Formula  System  Method  Remark  Passivation reaction energy referenced to H2 molecules, with the Fermi level at mid-gap of amorphous InGaZnO4 (negative = exothermic) [eV]
oxygen vacancy with incorporated hydrogen near the interface between amorphous SiO2 and the amorphous InGaZnO4 beneath it  0.7 angstroms inside the InGaZnO4 (amorphous) from interface 2  DFT-HSE06  one site in one model; a lower structure may be missing; the passivant doesn't stay bonded at the defect; includes a wider rearrangement of the stack; its depth differs with its charge; not checked against measurements  -1.78